Computed values

At the ωB97M-V//r²SCAN+rVV10 level, the reaction [C2H2N3]* + HfCp(NMe2)3 → NMe2* + [C2H2N3]Hf(C5H5)(NMe2)2* (HfCp(NMe2)3 = (cyclopentadienyl)tris(dimethylamido)hafnium) at a full inhibitor layer of 1,2,4-triazole (bound by triazole + OH* → C2H2N3* + H2O; 4.2 per nm²), less one molecule per cell, on amorphous HfO₂ surface with an OH density of 6.7 nm⁻² (1.19 nm² surface unit cell) (remark: not checked against measurements; one patch of a glass that a learned potential made) shows a reaction energy with the products still adsorbed, referenced to the separated reactants of -0.84 eV.